Computed values

compound & space group & case & functional & result \\
\hline
trigonal PtCuAl$_2$ & P3m1 & - & PBE & average DOS within approximately ±0.2 eV of the Fermi level 0.387 states/eV per atom; average v$_F$ 6.996 10⁵ m/s \\
trigonal Sn$_4$Si$_3$C & P3m1 & - & MS2 & average DOS within approximately ±0.2 eV of the Fermi level 0.266 states/eV per atom \\
tetragonal LuCoGa$_5$ & P4/mmm & - & r²SCAN & average DOS within approximately ±0.2 eV of the Fermi level 0.252 states/eV per atom \\
Si3C2 & R3m & -3% biaxial strain in the (0001) plane & LDA & average DOS within approximately ±0.2 eV of the Fermi level 0.122 states/eV per atom \\
hexagonal TaMoS$_4$ & P$\bar{6}$m2 & +1.5% shear strain between [1-100] and [11-20] & LDA & average DOS within approximately ±0.2 eV of the Fermi level 0.392 states/eV per atom; elastic strain energy 0.984 meV per atom; shear stress 1.199 GPa \\
tetragonal Ca$_2$FeMoBi$_4$ & P$\bar{4}$m2 & at 3 GPa & PBEsol & average DOS within approximately ±0.2 eV of the Fermi level 0.671 states/eV per atom; spin polarisation near the Fermi level -16.95 %; largest on-site spin moment 2.557 μB \\
orthorhombic TiTaGe$_2$Si$_2$ & F222 & - & PBEsol & average DOS within approximately ±0.2 eV of the Fermi level 0.281 states/eV per atom \\
orthorhombic LiAg$_3$ & Cmmm & on the lattice of AuAg3 & RPBE+SOC & average DOS within approximately ±0.2 eV of the Fermi level 0.313 states/eV per atom; average v$_F$ 10.61 10⁵ m/s \\
Ba2RuSnO6 & C2/m & on the lattice of Sr2RuSnO6 & r²SCAN & average DOS within approximately ±0.2 eV of the Fermi level 0.370 states/eV per atom; spin polarisation near the Fermi level -98.78 %; largest on-site spin moment 1.414 μB \\
trigonal VSn$_2$S$_6$ & P$\bar{3}$m1 & +3% uniaxial strain along [0001], other dimensions held & rev-vdW-DF2 & average DOS within approximately ±0.2 eV of the Fermi level 0.307 states/eV per atom; spin polarisation near the Fermi level 89.53 %; largest on-site spin moment 1.133 μB; elastic strain energy 1.217 meV per atom; uniaxial normal stress (compression negative) 0.792 GPa \\
Zn4SbAs & P4mm & - & PBE & average DOS within approximately ±0.2 eV of the Fermi level 0.349 states/eV per atom \\
IrPt7 & Cmmm & -1% biaxial strain in the (001) plane & PBE & average DOS within approximately ±0.2 eV of the Fermi level 1.605 states/eV per atom \\
orthorhombic Sr$_2$CuO$_3$ (distrontium cuprate) & Immm & - & AM05 & average DOS within approximately ±0.2 eV of the Fermi level 0.117 states/eV per atom \\
Nb5Al2C3 & R-3m & - & PBE & average DOS within approximately ±0.2 eV of the Fermi level 0.303 states/eV per atom \\
hexagonal HfMoN$_2$ & P$\bar{6}$m2 & - & LDA & average DOS within approximately ±0.2 eV of the Fermi level 0.433 states/eV per atom \\
monoclinic ordered PtSi$_{0.25}$Ge$_{0.75}$ & Pm & +0.5% biaxial strain in the (010) plane & PBEsol & average DOS within approximately ±0.2 eV of the Fermi level 0.246 states/eV per atom; elastic strain energy 0.417 meV per atom; mean biaxial stress (tension positive) 0.918 GPa \\